## zinc-blende Ge₀.₅Si₀.₅ (space group F4̄3m), gallium-on-silicon substitution, chemical potentials referenced to the elemental phases
HSE06 results
remark: not checked against measurements
defect formation energy at mid-gap: 0.07 eV
lowest-formation-energy charge state at midgap: -1 e
formation energy E_f of the defect with charge 0 for a Fermi level at the top of the valence band: 0.46 eV
formation energy E_f of the defect with charge -1 for a Fermi level at the top of the valence band: 0.62 eV

## tetragonal perovskite lead titanium oxide, aluminum-on-titanium substitution, chemical potentials referenced to the elemental phases
rev-vdW-DF2 with HSE06 band edges results
remark: not checked against measurements
defect formation energy at mid-gap: 1.37 eV
lowest-formation-energy charge state at midgap: -1 e

## monoclinic zirconium oxide (space group P2₁/c), carbon interstitial defect, chemical potentials referenced to the elemental phases
HSE06 results
remark: a lower state may be missing; not checked against measurements
defect formation energy at mid-gap: 3.55 eV
lowest-formation-energy charge state at midgap: 2 e
formation energy E_f of the defect with charge +4 for a Fermi level at the top of the valence band: -6.59 eV
formation energy E_f of the defect with charge +2 for a Fermi level at the top of the valence band: -1.72 eV
formation energy E_f of the defect with charge 0 for a Fermi level at the top of the valence band: 5.65 eV

## cubic dysprosium(III) oxide (space group Ia3̄), boron-on-dysprosium substitution, 8a site, 6-fold coordinated by O, average neighbour distance 2.28 Å, with elemental reservoirs
HSE06 results
remark: the guest's 4f shell is frozen; not checked against measurements
defect formation energy at mid-gap: 4.98 eV
lowest-formation-energy charge state at midgap: 0.00 e
formation energy E_f of the defect with charge +1 for a Fermi level at the top of the valence band: 4.02 eV
formation energy E_f of the defect with charge 0 for a Fermi level at the top of the valence band: 4.98 eV
formation energy E_f of the defect with charge -1 for a Fermi level at the top of the valence band: 10.04 eV

## tetragonal hafnium orthosilicate (space group I4₁/amd), molybdenum-on-silicon substitution, under the most favourable growth conditions for the dopant, Δμ_Mo = -2.09 eV and Δμ_Si = -5.05 eV relative to the elemental phases
r2SCAN with HSE06 band edges results
remark: not checked against measurements
defect formation energy at mid-gap: 2.65 eV

## α-tellurium dioxide, tin-on-tellurium substitution, chemical potentials referenced to the elemental phases
HSE06 results
remark: not checked against measurements
defect formation energy at mid-gap: -0.41 eV
lowest-formation-energy charge state at midgap: 0.00 e
formation energy E_f of the defect with charge 0 for a Fermi level at the top of the valence band: -0.41 eV
formation energy E_f of the defect with charge -2 for a Fermi level at the top of the valence band: 4.29 eV

## WO3 (space group P21/c), interstitial As, with the pure elements as reservoirs
rev-vdW-DF2 with HSE06 band edges results
remark: a lower state may be missing; not checked against measurements
defect formation energy at mid-gap: -2.88 eV
lowest-formation-energy charge state at midgap: 3 e

## monoclinic ordered Ga₀.₁₂₅Al₀.₈₇₅N (space group Cm), oxygen interstitial defect, ordered alloy, elemental reference states for all atomic chemical potentials
HSE06 results
remark: a lower state may be missing; not checked against measurements
defect formation energy at mid-gap: 1.37 eV
lowest-formation-energy charge state at midgap: 0.00 e
formation energy E_f of the defect with charge +1 for a Fermi level at the top of the valence band: 0.32 eV
formation energy E_f of the defect with charge 0 for a Fermi level at the top of the valence band: 1.37 eV
formation energy E_f of the defect with charge -2 for a Fermi level at the top of the valence band: 7.77 eV

## zinc-blende gallium antimonide (space group F4̄3m), silicon-on-antimony substitution, chemical potentials referenced to the elemental phases
rev-vdW-DF2 with HSE06 band edges results
remark: an unsure finite-size correction; not checked against measurements
defect formation energy at mid-gap: 0.24 eV
lowest-formation-energy charge state at midgap: -1 e

## CaF2 (space group Fm-3m), interstitial Cl, with the pure elements as reservoirs
r2SCAN with HSE06 band edges results
remark: a lower state may be missing; not checked against measurements
defect formation energy at mid-gap: 1.66 eV
lowest-formation-energy charge state at midgap: -1 e

## triclinic ordered Hf₀.₅Zr₀.₅O₂ (space group P1̄), phosphorus-on-hafnium substitution, ordered alloy, elemental reference states for all atomic chemical potentials
r2SCAN with HSE06 band edges results
remark: not checked against measurements
defect formation energy at mid-gap: 6.63 eV
lowest-formation-energy charge state at midgap: 1 e

## zinc-blende ZnSe (space group F-43m), Ge on Se's site, with the pure elements as reservoirs
HSE06 results
remark: not checked against measurements
defect formation energy at mid-gap: 4.18 eV
lowest-formation-energy charge state at midgap: 0.00 e
formation energy E_f of the defect with charge +2 for a Fermi level at the top of the valence band: 2.87 eV
formation energy E_f of the defect with charge +1 for a Fermi level at the top of the valence band: 3.48 eV
formation energy E_f of the defect with charge 0 for a Fermi level at the top of the valence band: 4.18 eV
formation energy E_f of the defect with charge -1 for a Fermi level at the top of the valence band: 5.61 eV

## rhombohedral indium gallium zinc oxide (space group R3m), erbium-on-indium substitution, chemical potentials referenced to the elemental phases
rev-vdW-DF2 with HSE06 band edges results
remark: the guest's 4f shell is frozen; not checked against measurements
defect formation energy at mid-gap: -4.53 eV
lowest-formation-energy charge state at midgap: 0.00 e

## zinc-blende cadmium(II) sulfide, tin-on-sulfur substitution, chemical potentials referenced to the elemental phases
HSE06 results
remark: not checked against measurements
defect formation energy at mid-gap: 3.80 eV
lowest-formation-energy charge state at midgap: 1 e
formation energy E_f of the defect with charge +4 for a Fermi level at the top of the valence band: 0.08 eV
formation energy E_f of the defect with charge +1 for a Fermi level at the top of the valence band: 2.74 eV
formation energy E_f of the defect with charge 0 for a Fermi level at the top of the valence band: 4.17 eV
formation energy E_f of the defect with charge -1 for a Fermi level at the top of the valence band: 6.13 eV

## orthorhombic antimony(III) selenide, silicon-on-antimony substitution, 4c Wyckoff site, 5 Se neighbors at an average of 2.84 Å, chemical potentials referenced to the elemental phases (Δμ_i = 0)
rev-vdW-DF2 with HSE06 band edges results
remark: a lower state may be missing; not checked against measurements
defect formation energy at mid-gap: 0.47 eV
lowest-formation-energy charge state at midgap: 1 e

## germanium-I, iron interstitial defect, chemical potentials referenced to the elemental phases
r2SCAN with HSE06 band edges results
remark: an unsure finite-size correction; a lower state may be missing; not checked against measurements
defect formation energy at mid-gap: 2.53 eV
lowest-formation-energy charge state at midgap: 1 e